Relaxed structures from a DFT study of the reaction Si3H8* → SiH3SiHSiH3* + H* on Si-terminated PtSi(011) (axes b < a < c) precovered with 3.8 CH2CHCH2 per nm²

They can include metastable forms and reference structures, such as a clean host or a free molecule. Learned potentials proposed many of the starting structures, and made any amorphous part.

A slab (C18H30Pt48Si48), relaxed in rev-vdW-DF2 with the first 48 atoms held:
144
Lattice="13.2958 0 0 -5.9615 11.8844 0 0 0 27.5" pbc="T T F"
Si 6.135 1.099 6
Si 12.101 1.52 6
Si 1.321 4.07 6
Si 7.286 4.491 6
Si -3.494 7.041 6
Si 2.472 7.462 6
Si 4.988 10.012 6
Si -2.342 10.433 6
Pt 3.877 0.831 6.859
Pt 8.06 2.352 6.859
Pt -0.938 3.802 6.859
Pt 3.245 5.323 6.859
Pt 7.544 6.773 6.859
Pt -1.569 8.294 6.859
Pt 2.729 9.744 6.859
Pt 6.912 11.265 6.859
Pt 10.164 0.376 7.21
Pt 1.167 1.826 7.21
Pt 5.35 3.347 7.21
Pt 9.648 4.797 7.21
Pt 0.535 6.318 7.21
Pt 4.834 7.768 7.21
Pt -4.279 9.289 7.21
Pt 0.019 10.739 7.21
Si 7.906 0.108 8.069
Si 10.422 2.658 8.069
Si 3.091 3.079 8.069
Si 5.607 5.629 8.069
Si -1.723 6.051 8.069
Si 0.793 8.601 8.069
Si 6.758 9.022 8.069
Si -4.021 11.572 8.069
Si 4.608 0.151 9.099
Si 7.124 2.701 9.099
Si -0.206 3.122 9.099
Si 2.31 5.672 9.099
Si 8.275 6.093 9.099
Si -2.505 8.643 9.099
Si 3.461 9.065 9.099
Si 5.977 11.615 9.099
Pt 0.567 0.984 9.958
Pt 4.866 2.433 9.958
Pt 9.049 3.955 9.958
Pt 0.051 5.405 9.958
Pt 4.234 6.926 9.958
Pt 8.533 8.376 9.958
Pt -0.58 9.897 9.958
Pt 3.719 11.347 9.958
Pt -2.692 6.403 10.247
Pt 6.937 0.469 10.279
Pt 11.181 1.955 10.255
Pt 2.122 3.436 10.278
Pt 6.364 4.925 10.255
Pt 1.549 7.904 10.259
Pt 5.792 9.379 10.253
Pt -3.265 10.877 10.253
Si 2.85 1.294 11.082
Si 8.938 1.642 11.085
Si -1.942 4.251 11.086
Si 4.125 4.608 11.081
Si 6.534 7.226 11.087
Si -0.706 7.593 11.082
Si 1.703 10.21 11.084
Si 7.775 10.572 11.093
Si -0.43 1.177 12.313
Si 5.524 1.615 12.293
Si 8.029 4.143 12.299
Si 0.722 4.557 12.277
Si 3.226 7.1 12.288
Si 9.191 7.544 12.274
Si -1.562 10.081 12.293
Si 4.36 10.541 12.29
Pt 10.519 0.978 13.035
Pt 5.704 3.932 13.043
Pt 10.027 5.326 12.975
Pt 0.898 6.882 13.01
Pt 5.198 8.307 12.99
Pt -3.918 9.87 12.987
Pt 3.597 0.388 13.149
Pt 1.549 2.358 13.104
Pt 0.398 11.286 13.103
Pt 7.814 1.858 13.173
Pt -1.217 3.37 13.206
Pt 3.009 4.812 13.172
Pt 7.251 6.34 13.198
Pt -1.824 7.784 13.205
Pt 2.434 9.301 13.155
Pt 6.638 10.762 13.214
Si 1.338 0.101 14.098
Si 3.821 2.686 14.133
Si 9.781 3.122 14.109
Si -0.971 5.661 14.086
Si 4.962 6.087 14.106
Si 7.506 8.637 14.074
Si 0.181 9.018 14.096
Si 2.677 11.62 14.114
C -1.635 7.664 15.527
C 6.869 10.637 15.536
H -2.678 7.835 15.814
C -0.687 8.819 15.798
H 5.83 10.816 15.827
C -5.471 11.782 15.801
H 7.377 4.111 15.871
C -1.122 6.273 15.879
C 7.369 9.24 15.875
H 5.083 0.439 15.959
H -0.054 0.837 15.996
C 4.225 2.461 16.001
C 9.425 3.326 15.985
C 4.656 6.224 15.994
H 2.471 6.506 15.993
H -1.248 9.753 15.972
H 3.474 10.313 16.028
C 3.071 11.341 15.975
H 5.198 2.965 16.141
H 9.833 0.154 16.275
H 9.119 2.319 16.314
C 8.361 4.317 16.309
H 4.642 5.175 16.341
H -1.872 5.682 16.423
H -0.176 6.274 16.441
H 5.542 6.706 16.44
C 3.402 6.922 16.399
H 6.611 8.655 16.419
H 8.315 9.227 16.438
C 4.318 1.045 16.458
H 10.38 3.573 16.479
H 3.462 3.018 16.573
H -0.002 8.642 16.647
H 1.013 10.845 16.578
H -4.76 11.595 16.623
C 1.862 11.49 16.833
C 8.522 5.42 17.049
H 7.692 6.104 17.235
C 3.347 8 17.188
C 3.562 0.495 17.416
H 9.481 5.676 17.506
H 2.397 8.468 17.454
H 4.25 8.448 17.612
H -2.275 11.335 17.711
C 7.688 0.466 17.848
H 2.802 1.074 17.948
H 8.501 1.128 18.153
H 6.756 0.534 18.411
